Calculated properties

We ran r2SCAN+U on CuCr₂(P₂O₇)₂ (P2₁/c, no. 14) and found that its formation energy from the elements is -2.32 eV atom⁻¹.